DFT results

Formula  Symmetry  System  Theory  Remark  Relative energy E_rel vs. the WC-type polymorph [meV/atom]
MoP (molybdenum phosphide)  P63/mmc  starting prototype: NiAs  LDA (VWN)  doubtful: it includes the strain energy of another functional's geometry  57.72
WP (tungsten phosphide)  F-43m  -  WC  doubtful: it includes the strain energy of another functional's geometry  1091
NbN (niobium nitride)  P63mc  -  revPBE  doubtful: it includes the strain energy of another functional's geometry  359.4
VN (vanadium nitride)  P63/mmc  -  CHGNet 0.3.0 (machine-learned potential)  -  2.57
NaCl-type tungsten mononitride  -  -  PET-OMat-S (machine-learned potential)  -  418.4